zincblende indium monophosphide in F4̄3m, #216
functional: PBE+D3(BJ)
linear birefringence (e-ray index minus o-ray index): 0.000

hexagonal MoTaS₂Se₂ in P6̄m2, #187
functional: PBE+D3(BJ)
volume: 19 Å³/atom